wurtzite CdS (P63mc) | B3LYP | calculated band gap: 2.28 eV; vs measured: band gap 2.41 eV (wurtzite, 300 K)
CaV2O6 (C2/m) | DFT-PBEsol | volume: 14.7 Å³/atom